Computed values

- clean (0001) face of Al₂O₃ in the alpha phase, surface Al atom (bonded to 3 O, and to O of the adsorbate; 0.3 Å above the adsorbate-free surface's top heavy atom) beside intact adsorbed H2O, adsorbate coverage of 0.73 per nm²: HSE06 ΔSCF on r2SCAN+rVV10 geometries (remark: its calibration, in a metal, may not carry over) binding energy E_b of the aluminum 2p3/2 level with respect to the vacuum level of the surface without adsorbates (calibrated to one measured line) 78.73 eV